Computed values

pristine tungsten (110) substrate, surface W atom (bonded to 10 W, and to N of the adsorbate; 0.1 Å above the adsorbate-free surface's top heavy atom; one of 2 alike) beside the adsorbed product of the step SiMe3* → SiMe2* + Me* (earlier: SiMe3(NMe2) dissociates at its bond to NMe2), θ = 0.88 nm⁻²
functional: r2SCAN on r2SCAN+rVV10 geometries
remark: the product may have lower forms
ground-state QTAIM charge of W: 0.28 e
atoms-in-molecules (AIM) charge on W with the core vacancy present and its charge counted: -0.29 e

NbN (P-6m2), W migration by the interstitial mechanism
functional: r²SCAN
Q_Bader(W), lowest-energy state: 0.89 e
local magnetic moment on W in the most stable configuration: 0.0 μ_B
ground-state relaxation volume: 32.2 Å3
nearest tungsten-nitrogen separation in the lowest-energy state: 1.97 Å
nearest tungsten-niobium separation in the lowest-energy state: 2.46 Å

2H-WS₂, C on the S site paired with a S vacancy defect, 2H structure, lattice parameters fixed at measured values, net charge 0
functional: r²SCAN
W Bader charge (mean of 3 atoms, 1.9 Å from defect centre): 1.41 e
S Bader charge (mean of 6 atoms, 3.3 Å from defect centre): -0.71 e
S Bader charge (mean of 6 atoms, 3.7 Å from defect centre): -0.68 e

clean (110)-oriented RuAl surface, W atom (in C4O4W; bonded to 4 C, and to 2 Ru and Al of the surface) of reacted W(CO)6 (split into C4O4W (on Al and Ru) and 2 × CO (on Ru)), θ = 1.00 nm⁻²
functional: r2SCAN on r2SCAN+rVV10 geometries
remark: other products may be lower
ground-state QTAIM charge of W: 1.23 e
atoms-in-molecules (AIM) charge on W with the core vacancy present and its charge counted: 0.79 e
Bader electron gain ΔN of the adsorbate in response to core ionization (overestimates the transferred charge): 1.05